| crystal | symmetry | system | method | remark | result |
|---|---|---|---|---|---|
| silicon dangling bond back-bonded to three silicon atoms near the interface of HfSiO₄ with Si(001) | - | 0.6 Å into the Si from interface 1, the upper (001) face of Si against HfSiO4, total charge 0, reaction: Si• + H2 → Si-H + H | r2SCAN+rVV10 + transition-state theory with a kT/h prefactor | one path at one site in one model; the released atom ends up bonded, not free; the same calculation in HSE06 missed its lab check | log10 of the ZPE-corrected forward rate constant in s⁻¹ at 125 °C 1.6; log10 of the ZPE-corrected forward rate constant in s⁻¹ at 400 °C 6.4 |
| wurtzite AlN containing 8.33 at.% boron relative to total cations | - | (0001) film, in-plane biaxial strain 0%, a single quasi-random Al₄₄B₄N₄₈ configuration | LDA | not checked against measurements | κ⊥ (static, perpendicular to c, fixed strain) 8.36; low-frequency dielectric constant for E ∥ c, clamped cell 9.89 |
| a single W adatom on one layer of pseudomorphic Ru on Rh(111) | - | - | r2SCAN+rVV10 | not checked against measurements; the program warned about an electronic state; the slab's magnetism may be an artefact; the added element's arrangement is assumed | ΔE_hop, easy direction 0.556 eV |
| amorphous HfO2 on monolayer MoS2 | - | mean line of the regular S atoms inside the monolayer MoS2 in a stack | PBEsol on HSE06+D3(BJ) geometries | one small model of the interface | standard deviation of per-atom S 2p shifts in the initial-state approximation 0.06 eV |
| a-InGaZnO₄ obtained at a quenching rate of 3 K ps⁻¹ | - | Ga atom (with a share of the trapped electrons; neighbours O at 1.85, 2.04 and 2.09 Å; nearest metal Zn at 2.61 Å; 1.56 Å from the defect) at an O vacancy holding one H (charge -1; as H on metal; the missing O was bonded to 2 Ga and 1 Zn; nearest metals Ga at 1.6 Å, Zn at 1.7 Å, Ga at 2.1 Å, Ga at 3.1 Å and Zn at 3.5 Å) | HSE06 on r2SCAN geometries | such values missed their lab check; a learned potential made the glass; it may ionize in a larger cell; metals trap two of the electrons, and in HSE06 such forms are almost never as stable as charge +1 | ⁷¹Ga quadrupolar coupling constant C_Q -30.8 MHz; EFG tensor asymmetry 0.79 |
| gas-phase reaction Ti(NMe2)4(NHMe2) → Ti(NMe2)4 + HNMe2 | - | - | r2SCAN-D4//PBE0-D3(BJ) | not checked against measurements; a ligand is only loosely held | bond dissociation energy at 298 K (as an enthalpy) 21.2 kJ/mol |
| reaction RuCp2* → Ru(cyclo[CCHCHCHCH])(Cp)* + H* on Ru(0001) precovered with 1.3 (Cp) per nm² | - | slab cell with a surface area of 1.59 nm² | optB88-vdW//rev-vdW-DF2 | the same calculation in rev-vdW-DF2 missed its lab check on clean surfaces' barriers | activation barrier relative to the adsorbed reactant 0.33 eV |
| TiCl₄ + H₂O₂ → Ti(OOH)Cl₃ + HCl (gas-phase protonolysis) | - | - | PBE0-D3(BJ)//ωB97X-D3(BJ) | the same calculation in ωB97M-V missed its lab check on activation energies | activation enthalpy ΔH‡ at 298 K for the singlet pathway from isolated reactants 21.9 kJ/mol |
| zinc selenide ZnSe | F-43m, No. 216 | APB on (110), slid off the ideal structure parallel to the fault plane, biaxially compressed by 2% in that plane, fault repeat distance 30 Å | HSE06 on r2SCAN geometries | not checked against measurements | calculated band gap reduction 1.187 eV; ΔE_VBM (E_VBM minus that of the perfect crystal) 0.665 eV; CBM shift relative to the perfect crystal -0.522 eV; calculated bandgap of the fault-free crystal 2.420 eV |
| aqueous cleavage of the Si-O bond of SiF2-O in the ring SiF2O(SiH2O)4 (a cluster model of SiO2) by F⁻ | - | 1 M etchant, 3 more waters treated explicitly, associative channel | r2SCAN-D4/SMD//B3LYP-D4 | this method missed its lab check; in ωB97M-V/SMD it lies below a neighboring minimum, so is no barrier from that side | ΔG‡(TS1) vs. separated reactants (Si–F formation, 25 °C) 19.0 kJ/mol; TS4 Gibbs energy ΔG referenced to the separate reactants at 25 °C (Si–O bond rupture) 13.4 kJ/mol |
| CoCl₂(10-14) surface | - | reaction Co(PEt3)* + PEt3(g) → Co(PEt3)2* at a top Co atom (originally bonded to 5 Cl), 1.49 nm² slab cell | HSE06-D3(BJ)//r2SCAN+rVV10 | not checked against measurements; another spin state is close in energy; crowded by its periodic images | ΔE_rxn for the ligand-uptake step -0.60 eV |
| amorphous HfO₂ surface bearing 6.7 OH groups per nm² | - | reaction O-H* + HfCp2Cl2 → O-Hf(C5H5)2Cl* + HCl (HfCp2Cl2 = dichlorobis(cyclopentadienyl)hafnium) at a full inhibitor layer of aniline (bound by aniline + OH* → C6H6N* + H2O; 4.2 per nm²), cell footprint 1.19 nm², gas pressure set to 10 Pa | transition-state theory on r2SCAN+rVV10 | not checked against measurements; from a constrained structure, not a true saddle; one patch of a glass that a learned potential made; the final products' energy is unknown; with estimated vibrations | log10(net TOF / s⁻¹) at 150 °C, without competing reactions -45.4; log10(net TOF / s⁻¹) at 250 °C, without competing reactions -36.8; log10(net TOF / s⁻¹) at 350 °C, without competing reactions -30.9 |
| one oxygen atom introduced into the amorphous Ti₃₅Si₂₂N₄₃ structure | - | in one cell, at the highest saddle of the easiest endless path, with nearby atoms Si 1.83, Ti 1.94, Ti 2.04, Ti 2.13 Å away | r²SCAN | a learned potential made the glass | Bader charge on O -1.37 e; rough estimate of the partial volume of oxygen 12.5 Å3; change in the cell's magnetic moment on adding O -0.74 μB; maximum atomic displacement in the host (occurring for N) 1.05 angstrom |
| the transition state of the gas-phase silylation Ti(N(CH3)2)4 + SiH4 → Ti(N(CH3)2)3(SiH3) + HN(CH3)2 | - | singlet path | ωB97X-D3(BJ) | - | distance between the H and N atoms of the bond being made 1.10 angstrom; Mayer bond order of the forming H-N bond 0.66 |
| amorphous SiO₂ surface bearing 4.1 OH groups per nm² | - | reaction [C2H3O2]* + HfCp2Me2 → Me* + [C2H3O2]Hf(C5H5)2Me (HfCp2Me2 = bis(cyclopentadienyl)dimethylhafnium) at a full inhibitor layer of acetic acid (bound by AcOH + OH* → C2H3O2* + H2O; 3.4 per nm²), in-plane cell area 1.45 nm² | ωB97M-V//r2SCAN+rVV10 | not checked against measurements; a higher saddle may lie on the way; an unconfirmed saddle; one patch of a glass that a learned potential made; the slab has a lower form | ETS relative to the separated reactants 0.29 eV; reaction barrier from the adsorbed state 1.18 eV |
| β-phase Si₃N₄ (0001) surface with areal densities of 6.0 NH₂/nm² and 6.0 NH/nm² | - | band of the antisymmetric Si-N stretch of NH bonded to two Si (one mode per cell) at the reacting site after the step N-H* + SiMe3Cl → N-SiMe3* + HCl, 1.5 nm² per periodic cell | GGA-PBEsol | such values missed their lab check in r2SCAN+rVV10; the product may have lower forms | harmonic vibrational frequency 971 1/cm |